Calculated properties

We ran HSE06+SOC on InBiSe2 (space group R3m, rhombohedral) and found that its Sa (undoped, 300 K) is -17 μV/K, its Sa (undoped, 600 K) is -9 μV/K, its Sa (undoped, 900 K) is 4 μV/K, its c-axis Seebeck coefficient αc (undoped, T = 300 K) is 51 μV/K, its c-axis Seebeck coefficient αc (undoped, T = 600 K) is 123 μV/K and its c-axis Seebeck coefficient αc (undoped, T = 900 K) is 122 μV/K. When Ba3Pb2B3O9Cl (space group C2221, orthorhombic) is calculated with r2SCAN, the single-crystal elastic constant C44 is 28.4 GPa, the single-crystal elastic constant C55 is 31.7 GPa and the single-crystal elastic constant C66 is 23.5 GPa.